DFT results

Q: What does DFT (r2SCAN) give for Y3AlS6 in Cmc21?
A: The formation energy per atom is -2.13 eV per atom.